At the r²SCAN+rVV10 level, the reaction HfCp2Cl2 → Hf(C5H5)2Cl* + Cl* (HfCp2Cl2 = dichlorobis(cyclopentadienyl)hafnium) at a full inhibitor layer of acetylacetone (enol) (bound by Hacac → C5H7O2* + ½ H2; 2.7 per nm²) on clean tungsten (110) surface (1.48 nm² cell) (remark: other bonds change too; the inhibitors move aside, over an unknown barrier) shows a transition-state Bader charge of the reacting W atom of 0.33 e, a transition-state Bader charge of the reacting Hf atom of 1.97 e and a transition-state Bader charge of the reacting Cl atom of -0.69 e.